DFT results

Within harmonic transition-state theory on RPBE//rev-vdW-DF2, the reaction Ru(EtCp)(dmpd)* + O* → Ru(EtCp)* + CH3C(CH2)CHC(CH3)CH2O* on Ru(0001) (dmpd: 2,4-dimethylpentadienyl) (remark: the path may rise further; a lower path, on which other bonds change too, may exist; only an estimate, as no saddle converged) is found to have a log10 of the site-normalized backward rate constant in s⁻¹ at unit coverages, 300 °C of -8.0.

Within r2SCAN ΔSCF on r2SCAN+rVV10 geometries, a C atom (in C6H18HfN3; bonded to 3 H and N; one of 2 alike) of the adsorbed product of the step N-Hf(NEtMe)3* + NH3 → N-Hf(NH2)(NEtMe)2* + HNEtMe (earlier: Hf(NEtMe)4 binds at N-H and loses NEtMe as HNEtMe) on β-Si₃N₄(0001) termination carrying 6.0 NH₂ + 6.0 NH per nm² (adsorbed at a surface density of 0.67 × 10¹⁴ per cm²) (remark: its lab check passed, but had no case like this; the product may have lower forms) is found to have a C 1s core-level binding energy (CLBE, from the surface's pre-adsorption vacuum level, aligned to one measured peak) of 289.20 eV.